crystal; symmetry; system; functional; result
SiGe7; P-43m; -2% biaxial strain in the (110) plane; GFN1-xTB (tight binding); lowest optical phonon at the zone centre (negative if imaginary) 53.55 cm⁻¹
HgZn3S4; P3m1; -; DFT-PBEsol; lowest optical phonon at the zone centre (negative if imaginary) 30.01 cm⁻¹
Ge7Sn; P3m1; -3% biaxial strain in the (0001) plane; DFT-PBE; lowest optical phonon at the zone centre (negative if imaginary) 33.93 cm⁻¹
TiNF (titanium nitride fluoride); F-43m; on the lattice of ZrNF; DFT-PBEsol; "lowest optical phonon at the zone centre (negative if imaginary) -169.0 cm⁻¹; mean electronic relative permittivity 11.70; long-wavelength refractive index (mean over directions) 3.421; birefringence (extraordinary less ordinary index) 0.000"
NbSiC2; P63mc; -; SevenNet-0 (machine-learned potential); lowest optical phonon at the zone centre (negative if imaginary) 70.12 cm⁻¹
MoSTe; F-43m; -; DFT-PBE; lowest optical phonon at the zone centre (negative if imaginary) 78.65 cm⁻¹
Al2PSb; P-4m2; -; MACE-MPA-0+D3(BJ) (machine-learned potential); lowest optical phonon at the zone centre (negative if imaginary) 100.3 cm⁻¹
Sr2AlNbO6 (strontium aluminum niobate); P4/mmm; -; PET-OMat-S (machine-learned potential); lowest optical phonon at the zone centre (negative if imaginary) 94.97 cm⁻¹
PtSi (platinum silicide); P213; -; DFT-PBE; lowest optical phonon at the zone centre (negative if imaginary) 51.54 cm⁻¹
antiperovskite Ca3PbO; -; at 3 GPa; PET-OMAD-S (machine-learned potential); lowest optical phonon at the zone centre (negative if imaginary) 115.5 cm⁻¹
Al3AsSb2; I-4m2; -; PET-OMAD-S (machine-learned potential); lowest optical phonon at the zone centre (negative if imaginary) 60.79 cm⁻¹
Pd2AgCu; Fm-3m; -; DFT-PBEsol; lowest optical phonon at the zone centre (negative if imaginary) 144.4 cm⁻¹